| crystal | symmetry | theory | net magnetic moment [μB/atom] |
|---|---|---|---|
| YInSe | P4/nmm | r2SCAN+rVV10 | 0.00 |
| TlZr₄C₃ | R3̄m | DFT-r2SCAN | 0.00 |